DFT results

[r2SCAN meta-GGA] NaReN2 (space group P63/mmc, #194), temperature: 300: lattice contribution to the thermal conductivity at 300 K, maximized over direction (Boltzmann equation, r2SCAN functional) = 101.64 W m-1 K-1, smallest principal value of the lattice thermal conductivity tensor at 300 K calculated with the r²SCAN functional = 9.39 W m-1 K-1, κ_L,max/κ_L,min (r2SCAN, 300 K) = 10.8, isotropic average of the lattice thermal conductivity tensor at 300 K without isotopic disorder (phonon Boltzmann equation, r2SCAN meta-GGA) = 72.25 W m-1 K-1, mean fractional phonon linewidth ⟨Γ/ω⟩ at T = 300 K from r²SCAN = 0.5 %, four-phonon contribution to the total scattering rate of heat-carrying phonons at 300 K (BTE, r2SCAN) = 10 %
[r2SCAN meta-GGA] KAlBr4 (potassium tetrabromoaluminate) (space group P212121, #19): magnetic moment per atom = 0.00 μB per atom
[r2SCAN meta-GGA] ThZrCo2Ge4 (space group Immm, #71): E_form = -0.62 eV atom⁻¹
[r2SCAN+rVV10] Cs3As5O9 (space group P31m): calculated density = 4.12 g/cc, energy relative to the most stable decomposition products = -12 meV per atom, energy of cohesion = 4.12 eV atom⁻¹
[r2SCAN meta-GGA] CaMgOs2Si2 (space group P4mm): magnetic moment per atom = 0.00 μB per atom
[r2SCAN meta-GGA] RbCu3Cl4 (space group I222, #23): computed direct gap E_g^dir = 2.41 eV
[HSE06 hybrid DFT] Cs2HgO2 (space group I4/mmm, #139): computed direct gap E_g^dir = 3.63 eV
[full matrix elements in PBEsol, on HSE06's bands] cubic perovskite potassium magnesium hydride: μ_p (full-matrix-element calculation) = 200 cm² V⁻¹ s⁻¹
[r2SCAN meta-GGA] tetragonal NaTaO3 (space group P4/mbm): calculated density = 7.05 g/cc, energy relative to the most stable decomposition products = 8 meV per atom, energy of cohesion = 6.40 eV atom⁻¹ [observed: NaTaO3 (perovskite type, Pnma): density = 7.119 g/cm³ (X-ray cell volume)]
[r2SCAN meta-GGA] SrAg4As2 (space group R-3m, #166): V/N = 21.0 Å3/atom
[linear response in PBEsol] SrLa3Te2 (space group I4mm, #107): electron-phonon mass enhancement parameter λ = 0.57
[r2SCAN+rVV10] Rb6CdBr8F32 (space group P422): computed VBM–CBM gap = 3.30 eV